First-principles data

At the DFT-r2SCAN level, ordered Cd$_{0.5}$Zn$_{0.5}$O (Cmmm) shows a calculated electronic band gap of 0.44 eV.